InGaSSe in Pmn21, (110) surface, 11.8 Å film | SCAN+rVV10 (remark: doubtful: it includes the strain energy of another functional's geometry) | surface energy per unit area: 0.45 J m⁻²
Pd3Cu7 in C2/m, monoclinic, (100) surface plane, t_film = 19.3 Å | PBEsol | surface energy per unit area: 1.95 J m⁻²
MgP2 in Pna2_1, orthorhombic, neutral P vacancy defect (site 2 of 2), simulation box of 48 atoms | PBEsol | net magnetic moment of the simulation cell (spin only): 1 Bohr magnetons | largest local spin magnetic moment μ_spin: 0.163 Bohr magnetons
Be7FeCu8 in I4/mmm, tetragonal, dopants on nearby sites | SOGGA | DOS near EF (about ±0.4 eV): 0.331 states/eV per atom | DOS spin polarization near EF: -19.09 % | net magnetic moment of the simulation cell (spin only): 4.238 Bohr magnetons | largest local spin magnetic moment μ_spin: 2.153 Bohr magnetons